{"formula": "clean (1̄11) face of ZrO₂ in the monoclinic phase", "case": "surface Zr atom (bonded to 6 O, and to N of the adsorbate; 0.8 Å below the adsorbate-free surface's top heavy atom) beside intact adsorbed SiMe3(NMe2), adsorbate coverage of 0.75 per nm²", "xc": "r2SCAN ΔSCF on r2SCAN+rVV10 geometries", "remark": "its lab check passed, but had no case like this; its calibration, in a metal, may not carry over; less sure for a transition metal in a compound", "Zr 3d5/2 core-electron binding energy (CEBE) from the adsorbate-free substrate's vacuum level on a scale anchored to one measured line [eV]": 186.62}